Simulation summary

## K2NaScF6 (potassium sodium scandium fluoride), (100)-oriented film, about 12 Å thick, with H for the outermost F
r²SCAN results
conduction band minimum below the vacuum level: 1.63 eV